Simulation summary

[r²SCAN] Y₈SiSe₃S₄ (R3̄m, rhombohedral), neutral Yᵢ, 32-atom host supercell, chemical potentials taken from the elemental phases: defect formation energy = 5.8 eV